We ran DFT (PBE) on MoB2 (P63/mmc) (biaxially strained by +3% in the (11-20) plane) and found that its near-Fermi-level density of states (DOS, window half-width ≈ 0.2 eV) is 0.218 states/eV per atom, its energy relative to the unstrained structure is 35.04 meV/atom and its ⟨σ∥⟩ (tension positive) is 19.12 GPa.